[MACE-MPA-0 (machine-learned potential)] CdGeAs4N2 [P-6m2] (remark: doubtful: it relaxed to a cell whose proportions differ from the given one's by over 8%): energy of formation = 0.47 eV per atom
[vdW-DF2] GaAl3PSbAs2 [Amm2] (remark: doubtful: it includes the strain energy of another functional's geometry): energy of formation = -0.53 eV per atom
[rev-vdW-DF2] Ga4P [P-43m]: energy of formation = 0.14 eV per atom
[PBE+U] Sr5Ni2BiO10 [I4/mmm]: energy of formation = -2.27 eV per atom
[PBE] Hf2ZrSiO8 [I-4m2]: energy of formation = -3.18 eV per atom
[vdW-DF-C09] GeBiSbS4 [I-4m2]: energy of formation = -0.35 eV per atom
[r²SCAN] Sn3C2Ge [Cm]: energy of formation = 0.70 eV per atom
[r²SCAN] BaLaFeTiO6 [F-43m]: energy of formation = -3.09 eV per atom
[PET-OMat-S (machine-learned potential)] Cs5Cl3Br2 [Immm]: energy of formation = -2.04 eV per atom
[PET-OMat-S (machine-learned potential)] HgCd2S2Se [P3m1]: energy of formation = -0.46 eV per atom
[PBEsol] SnSiO4 [I-4] (remark: doubtful: it includes the strain energy of another functional's geometry): energy of formation = -2.05 eV per atom
[r2SCAN+rVV10] Sn2WSiO8 [R3m] (remark: doubtful: it includes the strain energy of another functional's geometry): energy of formation = -1.91 eV per atom
[PBEsol] Ruddlesden-Popper Sr2HfO4 [I4/mmm]: energy of formation = -3.26 eV per atom
[SevenNet-0 (machine-learned potential)] CdPtF6 [R-3m]: energy of formation = -1.56 eV per atom
[PBE+U] Gd3Ni6Si4P2 [Immm]: energy of formation = -0.89 eV per atom
[PET-OMat-S (machine-learned potential)] HfNiPb [F-43m]: energy of formation = -0.31 eV per atom